DFT results

RbAu4Sn4 [P42/nmc] by r²SCAN+rVV10 -> ΔE_f -0.23 eV/atom
SnSb2Te3 [P3m1, No. 156] by r2SCAN -> average volume per atom 33.1 Å³ per atom
Ba3Tm4O9 [R32, No. 155] by DD-r²SCANH (remark: 4f levels left out) -> theoretical band gap 5.84 eV
scheelite-type AgReO4 by r2SCAN -> ΔE_f -1.41 eV/atom [experiment: formation enthalpy = -736.38 kJ/mol]